Calculated properties

Crystal & System & Method & Remark & Result \\
\hline
amorphous Si4O5N2 & one CO molecule, at one cell's bottleneck, in a ring of 6 Si, 3 N and 3 O atoms, centred 2.05 Å from the nearest atom of the undisturbed glass, closest contact O to O 2.47 Å & r2SCAN on r2SCAN+rVV10 geometries & not checked against measurements; a learned potential made the glass; for the intact gas, which may also react with the glass & gas permeation barrier, taken as the maximum insertion energy along the easiest path through the glass with respect to the free gas 1.55 eV; overall diffusion barrier along the optimal minimum-energy path (MEP) through the glass, referenced to the lowest-energy site 1.62 eV \\
compacted SiO2 glass & one CH4 molecule, diffusion bottleneck of a single cell, in an Si8O8 ring, centered 1.65 Å from the closest atom of the guest-free glass, closest contact d(H–O) = 1.94 Å & r2SCAN on r2SCAN+rVV10 geometries & not checked against measurements; the glass is a bond-switching model & gas permeation barrier, taken as the maximum insertion energy along the easiest path through the glass with respect to the free gas 2.81 eV; overall diffusion barrier along the optimal minimum-energy path (MEP) through the glass, referenced to the lowest-energy site 2.66 eV \\
porous low-k organosilicate glass (SiCOH) with two methyl groups per three Si atoms (simulated as Si27C18O45H54) & one HCl molecule, at the bottleneck in one periodic cell, closest contact 2.12 Å between H of the gas and H of the glass, opening centred 3.18 Å from the nearest atom of the undisturbed structure & rev-vdW-DF2 on r2SCAN+rVV10 geometries & not checked against measurements; the glass is a bond-switching model; the top is approximate, as no saddle converged & gas permeation barrier, taken as the maximum insertion energy along the easiest path through the glass with respect to the free gas -0.17 eV; overall diffusion barrier along the optimal minimum-energy path (MEP) through the glass, referenced to the lowest-energy site 0.27 eV \\
F-doped silicon oxide (SiOF) with 7 at.% F (amorphous Si36F8O68 model) & one N2 molecule & r2SCAN on r2SCAN+rVV10 geometries & not checked against measurements; the glass is a bond-switching model & median of ETS − E_gas for permeation over 5 cells (TS: highest point of the easiest path through the glass, gas: free-gas reference state) 0.78 eV; median diffusion barrier over 5 cells (highest point on the lowest-barrier path through the glass, relative to the lowest-energy site) 0.82 eV \\